Calculated properties

formula; space group; system; functional; remark; result
K3F2Cl; Immm; -; r2SCAN meta-GGA; -; "mean clamped-ion dielectric constant 2.039; mean long-wavelength refractive index 1.428"
rhombohedral PdPbF6; R-3; +1% biaxial strain in the (0001) plane; r2SCAN meta-GGA; without LO-TO splitting; highest Γ-point phonon frequency 557 cm⁻¹
Cu3Sn; Pm-3m; -; DFT (PBEsol); -; "density of states within about 0.4 eV of the Fermi energy 0.295 states/eV per atom; max. Γ phonon freq. (computed cell) 221.8 cm⁻¹"
rhombohedral zirconium(IV) telluride; R-3m; at 4.5 GPa; HSE06+D3(BJ); -; computed energy band gap 0.00 eV